| formula | space group | method | remark | formation energy referenced to the R-3m phases of Hf2ZnN and Zr2ZnN [meV/atom] |
|---|---|---|---|---|
| HfZrZnN | C2/m | DFT-LDA | doubtful: it includes the strain energy of another functional's geometry | -12.71 |